Calculated properties

We ran PBEsol + Landauer transport on the Mn-on-Ru substitutional defect at a CsCl-type RuAl Σ5 (210)[001] symmetric tilt CSL boundary (solute coverage 0.84 atoms/nm²) (remark: the same calculation in r2SCAN missed its lab check on pure metals' clean boundaries; what a magnetic solute adds depends strongly on the functional; may not be converged) and found that its increase in resistance-area product over the clean boundary is 0.16 fΩ m², its resistance-area product is 1.86 fΩ m², its average reflection probability R is 71.3 % and its Landauer conductance per unit cross-sectional area is 0.3838 ×10¹⁵ S/m².

When gaseous ZnH(OEt) (name: ethoxohydridozinc) is calculated with G0W0@ωB97X-D3(BJ)//ωB97X-D3(BJ) (remark: not checked against measurements), the E_B of occupied level 2 (numbered from the HOMO, degenerate levels grouped) is 10.2 eV, the E_B of occupied level 3 (numbered from the HOMO, degenerate levels grouped) is 12.0 eV, the E_B of occupied level 4 (numbered from the HOMO, degenerate levels grouped) is 13.4 eV, the E_B of occupied level 5 (numbered from the HOMO, degenerate levels grouped) is 13.4 eV, the E_B of occupied level 6 (numbered from the HOMO, degenerate levels grouped) is 14.2 eV and the E_B of occupied level 7 (numbered from the HOMO, degenerate levels grouped) is 15.2 eV.

We ran HSE06 on a Li–Ga defect pair (Li_i–Ga_Si) in alpha-quartz silica in P3221, trigonal (charge +1, spin 1/2, about C1 symmetry, nucleus: O with 2 Si at 1.59 to 1.64 Å, 2.54 Å from the atom with the most spin) (remark: HSE06, which gave the structure, may spread the hole too far) and found that its principal component of A(¹⁷O) with the smallest absolute value is 8.29 MHz, its oxygen-17 hyperfine interaction tensor eigenvalue with the middle absolute value is 8.55 MHz, its largest-magnitude principal value of the ¹⁷O hyperfine tensor is -25.1 MHz and its core contribution to the ¹⁷O Fermi contact term is 9.15 MHz.

When a C atom (bonded to H and 2 C) of intact adsorbed hexafluoroacetylacetone (enol) on pristine InP (110) facet (surface concentration Γ = 0.68 nm⁻²) is calculated with r2SCAN ΔSCF on r2SCAN+rVV10 geometries (remark: not checked against measurements), the C 1s binding energy shift vs. C bound to H and 2 C in gaseous hexafluoroacetylacetone is -2.73 eV, the initial-state part of the C 1s shift (relative to C bonded to H and 2 C in gaseous Hhfac) is -0.80 eV and the final-state (screening) part of the C 1s shift (relative to C bonded to H and 2 C in gaseous Hhfac) is -1.93 eV.

When an O atom (bonded to 2 In, 1 Ga and 1 Zn; to 2 In and 1 Ga without the defect; 3.53 Å from the defect) at interstitial H (charge -1; as a hydroxyl; nearest metals In at 2.7 Å, In at 2.9 Å, Ga at 3.1 Å, Ga at 3.2 Å and In at 3.2 Å) in non-crystalline In–Ga–Zn oxide with [In]:[Ga]:[Zn] = 1:2:1 is calculated with HSE06 on r2SCAN geometries (remark: such values missed their lab check; a learned potential made the glass; metals trap two of the electrons, and in HSE06 such forms are almost never as stable as charge +1; includes a lasting rearrangement of the glass), the electric quadrupole coupling constant C_Q of the O-17 nucleus is -3.89 MHz.

We ran HSE06 on Zr-site In (In_Zr) in monoclinic zirconia in P21/c, monoclinic (charge +1, spin 1, about C1 symmetry, nucleus: Zr with 7 O at 2.08 to 2.21 Å, 3.75 Å from the atom with the most spin) (remark: a lower, rearranged state exists; the isotropic part is numerically unsure by about 3 MHz; the isotropic part lacks core polarization) and found that its ⁹¹Zr Fermi contact term A_iso is 6.55 MHz.

We ran r2SCAN+rVV10 on zinc-blende-type GaN alloyed with Li and Nb at cation fractions of 4.17% and 4.17%, respectively (zero pressure, one Ga44Li2Nb2N48 SQS) and found that its mean Ga charge state from Bader partitioning, positive for electron loss is 1.65 e, its mean Nb charge state from Bader partitioning, positive for electron loss is 2.36 e, its mean Li charge state from Bader partitioning, positive for electron loss is 0.87 e and its mean N charge state from Bader partitioning, positive for electron loss is -1.65 e.

We ran r2SCAN+rVV10 on cation-codoped polar orthorhombic HfO2 containing La (9.38% of cation sites) and V (9.38% of cation sites) (cell relaxed to zero stress, single Hf26La3V3O64 SQS, all units switched together through Pbcm, oxygen penetrating the cation planes) (remark: the polar phase is strongly distorted) and found that its volume per cation site (TS) is 33.24 Å3 and its computed band gap (at the transition state) is 1.96 eV.

We ran PBEsol ΔSCF on r2SCAN geometries on a Mg–C defect pair (Mg_Hf–C_O) in ordered Hf0.5Zr0.5O2 in Pc, monoclinic (polar orthorhombic phase, Hf and Zr in alternate (001) planes, charge -2, on the O site with 2 Hf at 2.04 to 2.14 Å and 1 Zr at 2.17 Å, atom: C with 1 O at 1.53 Å, 2 Zr at 2.13 to 2.47 Å, 1 Hf at 2.18 Å and 1 Mg at 2.21 Å, part of the defect) (remark: such values missed their lab check) and found that its C 1s XPS chemical shift vs. C on the O site (q = -2) is 2.03 eV.

When the band of the bend of OH bonded to two Zn (mixed with the bend of OH bonded to Al and In; bend of OH bonded to Ga; the higher in wavenumber of 2 such; one mode per cell) at the reacting site before the step O-AlCl2* + H2O → O-AlCl(OH)* + HCl (earlier: AlCl3 monomer binds at O-H and loses Cl as HCl) on a-InGaZnO4 (6.9 OH/nm²) (supercell cross-section 1.2 nm²) is calculated with r2SCAN+rVV10 (remark: such values missed their lab check in r2SCAN+rVV10; one small patch, and a learned potential made the glass), the ω_harm is 871 cm-1 and the harmonic wavenumber with deuterium substituted for hydrogen is 638 cm-1.

We ran DD-r2SCAN on a Ti–C defect pair (Ti_Si–C_Si) in β-silicon nitride (total magnetic moment 0 μB for q = -2 and 1 μB for q = -3, metastable configuration at q = -3) (remark: the spin is unsure; such values missed their lab check) and found that its vertical emission energy for radiative electron capture at charge state -2 is 0.72 eV, its vertical excitation energy from the defect level to the CBM, initial charge state -3 is 2.24 eV, its E_em for hole capture at q = -3 (vertical, if radiative) is 4.71 eV and its vertical excitation energy from the VBM to the defect level, initial charge state -2 is 6.23 eV.

We ran r2SCAN on an O atom (bonded to 2 In and 2 Zn; 3.91 Å from the defect) at interstitial H (charge -1; as a hydroxyl; nearest metals Zn at 2.2 Å, In at 2.4 Å, In at 2.6 Å, Zn at 2.7 Å and Zn at 2.8 Å) in non-crystalline In–Ga–Zn oxide with [In]:[Ga]:[Zn] = 2:1:3 (remark: such values missed their lab check; a learned potential made the glass; it may ionize in a larger cell; metals trap two of the electrons, and in HSE06 such forms are almost never as stable as charge +1) and found that its electric quadrupole coupling constant C_Q of the O-17 nucleus is 2.68 MHz and its quadrupolar asymmetry is 0.19.

When an O atom (bonded to 2 Si at 1.60 to 1.61 Å with an angle of 150°; 3.1 Å from the defect's centre; 3.6 Å into the amorphous SiO2 from the interface at the Si face (0001) of 4H-SiC) at an O vacancy with added 2 H (charge 0; 1.0 Å into the amorphous SiO2 from the interface at the Si face (0001) of 4H-SiC) in a stack of 4H-SiC with SiO2 films on its polar faces is calculated with HSE06 ΔSCF (remark: atoms' shifts narrowly missed their lab check; one small model of the interface), the core-level shift (CLS) of O 1s from its mean binding energy inside the pristine (defect-free) amorphous SiO2 is -0.39 eV.

We ran r2SCAN + T-matrix on a Ca substitutional (Ca_C) in carbon in Fd-3m, cubic (neutral charge state) (remark: not checked against measurements; rough, as its electronic state depends on the k-points; sensitive to a small gap between the defect's levels) and found that its ν_res, lowest resonant scattering frequency of phonons, sharp or broad, from phase shifts is 6.0 THz.

We ran r2SCAN molecular dynamics on the recoil ejection of Mo from the surface of monolayer of MoS2, then modified (S replaced by O: 2.9 per nm²) (kick along the outward normal to the Mo atom, which has 4 Mo-S and 2 Mo-O bonds to the surface and lies 1.66 Å below the highest atom, 1.40 nm² cell at 0 K, one trajectory after a recoil of 19.8 eV) and found that its surface-normal KE of Mo (t = 8.64 fs) is 16.53 eV, its surface-normal KE of Mo (t = 18.78 fs) is 11.49 eV, its surface-normal KE of Mo (t = 28.39 fs) is 10.16 eV, its surface-normal KE of Mo (t = 40.42 fs) is 9.28 eV, its surface-normal KE of Mo (t = 53.16 fs) is 7.79 eV and its surface-normal KE of Mo (t = 64.91 fs) is 5.96 eV.

We ran binary-encounter-Bethe (BEB) theory on G0W0 levels//ωB97X-D3(BJ) on gaseous InH2(hmds) (name: (bis(trimethylsilyl)amido)dihydridoindium) (remark: not checked against measurements) and found that its electron energy at the ionization cross section maximum is 70 eV.

We ran ωB97M-V/SMD//B3LYP-D4 on the first intermediate in the aqueous cleavage of the Si-Si bond of Si(OH)3-Si(OH)3 (a cluster model of silicon) by water (3 further explicit waters, in pure water, associative path; at this point: adduct) and found that its Wiberg index of the scissile Si–Si bond to the leaving group is 0.79, its IAO-derived charge of the silicon center is 1.44 e and its IAO charge q(Si) of the leaving atom is 1.42 e.

When an isolated Ag adatom on Cl-passivated Si(111) with one Cl per top-layer Si atom is calculated with transition-state theory on rev-vdW-DF2 with r2SCAN+rVV10's prefactor (remark: the same calculation in r2SCAN+rVV10 missed its lab check on barriers; only a scale, as the barrier is under 3 kT), the single-path hopping rate in the most favourable direction at 250 °C is 1.4e+11 s⁻¹ and the single-path hopping rate in the most favourable direction at 400 °C is 2.5e+11 s⁻¹.

We ran r2SCAN on ZrO2 with the monoclinic P21/c structure and dual cation substitution by La (3.12%) and V (3.12%) (zero pressure, one Zr30LaVO64 SQS) (remark: not checked against measurements) and found that its shortest edge length of the pseudo-cubic unit cell is 5.173 Å, its intermediate pseudocubic lattice constant is 5.200 Å and its largest pseudocubic lattice parameter is 5.387 Å.

We ran HSE06 on the C–vacancy pair (Va_Ge–C_Ge) in germanium (at the measured lattice, charge -2, spin 1, about Cs symmetry, nucleus: Ge with 4 Ge at 2.46 to 2.52 Å, 4.87 Å from the atom with the most spin, mean of 2 alike) and found that its spin density integrated over the atom's Voronoi cell is 0.073 electrons, its net s-electron spin within the atom's projector augmented-wave sphere is 0.008 electrons, its spin-up minus spin-down p occupation in the atom's PAW sphere is 0.034 electrons and its atomic d spin population ρ_d (PAW sphere) is 0.002 electrons.

When an H atom (neighbours Ga at 1.60 Å (which has 3 O), Zn at 2.24 Å (4 O); nearest O at 2.53 and 2.54 Å) at an O vacancy with one H 2.0 Å away (charge -1; as H on metal; the missing O was bonded to 3 In and 1 Ga; the metals nearest to the vacant site are Ga at 1.8 Å, In at 1.8 Å, In at 2.2 Å, In at 2.4 Å and Ga at 3.8 Å) in non-crystalline In–Ga–Zn oxide with [In]:[Ga]:[Zn] = 3:2:1 is calculated with r2SCAN (remark: such values missed their lab check, which had only other elements; a learned potential made the glass; it may ionize in a larger cell; metals trap two of the electrons, and in HSE06 such forms are almost never as stable as charge +1), the quadrupolar coupling C_Q(²H) is 0.068 MHz and the quadrupolar asymmetry is 0.10.

When the band of the antisymmetric Mo-C stretch of C bonded to Co, three Mo and O (the higher in wavenumber of 2 such; one mode per cell) at the reacting site after the step CoCp(CO)2 → Co(C5H5)(CO)* + CO* on bare molybdenum (110) substrate (supercell cross-section 1.1 nm²) is calculated with rev-vdW-DF2 (remark: such values missed their lab check in r2SCAN+rVV10; the product may have lower forms), the ω_harm is 460 cm-1.

When the reaction O(surface) + H2S(g) → S(surface) + H2O(g) on initially bare rutile GeO2(110), after replacing 8.4 O per nm² by S (1.07 nm^2 surface supercell) is calculated with RPBE//r2SCAN+rVV10 (remark: not checked against measurements; a rebuilt layer, which a real surface needn't reach; sensitive to the slab's thickness), the mean energy of reaction for building up this coverage from zero is 0.14 eV and the mean energy change of the reaction on going from 5.6 nm⁻² to this coverage is 0.38 eV.

We ran BEEF-vdW on rev-vdW-DF2 geometries on an ordered monolayer of the carboxylic acid C11H5F17O2 (R-COOH → RCOO* + ½ H2, R = 1H,1H,2H,2H-perfluorodecyl) on adsorbate-free Cu(110) surface (remark: this kind of calculation missed its lab check) and found that its most stable coverage by energy per molecule (among 2.79, 3.19 and 3.72) is 3.72 molecules/nm².